Calculated properties

Pt at the Σ5 (210)/[001] symmetric tilt GB in body-centred cubic Mo, one impurity atom per 0.89 nm² by r2SCAN (remark: this method missed its lab check) → energy change on moving the solute from a substitutional site in bulk Mo to the most stable segregation site -1.20 eV